When *CH3C(CH)CHC(CH2)CH3 → *CH3C(CH)CHC(CH)CH3 + *H over Ru(10-15) is calculated with rev-vdW-DF2, the length of the breaking C-H bond in the transition state is 1.59 Å, the ν‡ (magnitude of the imaginary frequency, fixed slab) is 836 cm-1, the net QTAIM charge on the adsorbate in the transition state is -0.68 e and the change in forward activation energy on including zero-point energy is -0.05 eV.
When *CH2CHCHC → *CHCHCHC + *H over Rh(111) is calculated with rev-vdW-DF2, the length of the breaking C-H bond in the transition state is 1.62 Å, the ν‡ (magnitude of the imaginary frequency, fixed slab) is 774 cm-1, the net QTAIM charge on the adsorbate in the transition state is -0.46 e and the change in forward activation energy on including zero-point energy is -0.17 eV.
We ran rev-vdW-DF2 on the reaction Mo((CH3)3CN)2(N(CH3)2)2* → Mo((CH3)3CN)2(CH3NCH2)(N(CH3)2)* + H* on Mo(110) precovered with 1.1 (CH3)3CN per nm² (1.75 nm² cell) and found that its length of the breaking C-H bond in the transition state is 1.59 Å, its ν‡ (magnitude of the imaginary frequency, fixed slab) is 930 cm-1, its net QTAIM charge on the adsorbate in the transition state is -1.85 e and its change in forward activation energy on including zero-point energy is -0.14 eV.
When *C2H5 → *CH3CH + *H over Ir(111) is calculated with rev-vdW-DF2, the length of the breaking C-H bond in the transition state is 1.48 Å, the ν‡ (magnitude of the imaginary frequency, fixed slab) is 644 cm-1, the net QTAIM charge on the adsorbate in the transition state is -0.06 e and the change in forward activation energy on including zero-point energy is -0.13 eV.